First-principles data

r2SCAN+rVV10//rev-vdW-DF2 predicts that the reaction MoO2Cl2* → MoOCl2* + O* on Mo(110) precovered with 8.0 Cl per nm² (1.12 nm² cell) (remark: the same calculation in rev-vdW-DF2 missed its lab check on clean surfaces' barriers; the layer rearranges into a higher form than its reference, and a lower one may exist; the saddle has no imaginary mode on a rigid slab) has an activation barrier relative to the adsorbed reactant of 0.93 eV.
RPBE//rev-vdW-DF2 predicts that SiN(C(CH3)(NCH3))(CH3)* → Me-amd* + Si* on Ru(0001) (Me-amd: N,N'-dimethylacetamidinate) has an activation barrier relative to the adsorbed reactant of 0.08 eV.
r2SCAN+rVV10//rev-vdW-DF2 gives the reaction CH2CHCO* → CH2CCO* + H* on Rh(111) (remark: the same calculation in rev-vdW-DF2 missed its lab check; the slab's lower magnetic state isn't used) an activation barrier relative to the adsorbed reactant of 0.89 eV.
optB88-vdW//rev-vdW-DF2 predicts that the loss of one I atom from adsorbed CH3I to the Ir(111) surface, leaving CH3* and I* (remark: the same calculation in rev-vdW-DF2 missed its lab check) has an activation barrier relative to the adsorbed reactant of 0.59 eV and an apparent activation energy relative to the gas-phase reactant of -0.47 eV.
r2SCAN+rVV10//rev-vdW-DF2 predicts that I transfer from adsorbed Al(acac)I to the Al/Sc-terminated Al3Sc(111) surface to leave adsorbed Al(acac) (acac: acetylacetonate) (remark: the same calculation in rev-vdW-DF2 missed its lab check) has an activation barrier relative to the adsorbed reactant of 0.37 eV.
RPBE//rev-vdW-DF2 predicts that the reaction SiH2Br* → SiH2* + Br* on Mo/Si-terminated tetragonal MoSi2(110) has an activation barrier relative to the adsorbed reactant of 0.16 eV.
rev-vdW-DF2 gives the reaction Zr(N(CH3)2)2* → Zr(N(CH3)2)* + N(CH3)2* on Si-terminated ZrSi2(021) (axes c < a < b) (remark: this method missed its lab check) an activation barrier relative to the adsorbed reactant of 0.89 eV.
optB88-vdW//rev-vdW-DF2 gives H loss from C2H2* to give CHC* and H* on Si-terminated C49-TiSi2(021) (a axis shortest, b axis longest) (remark: the same calculation in rev-vdW-DF2 missed its lab check) an activation barrier relative to the adsorbed reactant of 0.56 eV and an apparent activation energy relative to the gas-phase reactant of -1.78 eV.
r2SCAN+rVV10//rev-vdW-DF2 predicts that CH2NH2(ads) → CHNH2(ads) + H(ads) on HfN(100) with mixed Hf/N termination (remark: the same calculation in rev-vdW-DF2 missed its lab check; the program warned about an electronic state) has an activation barrier relative to the adsorbed reactant of 1.68 eV.
RPBE//rev-vdW-DF2 gives cleavage of CH3NC(CH2)NCH2* into CH3NCCH2* and CH2N* on MnP-type RhSi(011) terminated by Si (axis convention b < a < c) an activation barrier relative to the adsorbed reactant of 0.62 eV.
r2SCAN+rVV10//rev-vdW-DF2 gives the reaction Mo(NH2)Cp2* → MoCp2* + NH2* on Mo/N-terminated β-Mo2N(001) (remark: the same calculation in rev-vdW-DF2 missed its lab check) an activation barrier relative to the adsorbed reactant of 0.49 eV.
RPBE//rev-vdW-DF2 predicts that the reaction SiCl(CH3)2* → Si(CH3)2* + Cl* on W(110) has an activation barrier relative to the adsorbed reactant of 0.07 eV.
RPBE//rev-vdW-DF2 predicts that the reaction HCHO* → CH2* + O* on Si-terminated tetragonal WSi2(112) (remark: the surface itself rearranges) has an activation barrier relative to the adsorbed reactant of 0.91 eV and an apparent activation energy relative to the gas-phase reactant of -0.36 eV.
r2SCAN+rVV10//rev-vdW-DF2 gives the reaction Ni(iPr-amd)2* → Ni(CH3CH(CH3)NC(CH2)NCH(CH3)CH3)(iPr-amd)* + H* on Si-terminated NiSi2(111) (iPr-amd: N,N'-diisopropylacetamidinate) (remark: the same calculation in rev-vdW-DF2 missed its lab check) an activation barrier relative to the adsorbed reactant of 1.86 eV and an apparent activation energy relative to the gas-phase reactant of -1.49 eV.
RPBE//rev-vdW-DF2 gives CH3N(C)CH2CH(ads) → CH3N(C)CH2C(ads) + H(ads) on CoAl(110) with mixed Al/Co termination (remark: the program warned about an electronic state) an activation barrier relative to the adsorbed reactant of 0.12 eV.
rev-vdW-DF2 gives dissociation of adsorbed CH2CCHCCH into CHCCHCCH* and H* on Al-terminated RuAl(100) (remark: this method missed its lab check) an activation barrier relative to the adsorbed reactant of 1.04 eV and an apparent activation energy relative to the gas-phase reactant of -2.03 eV.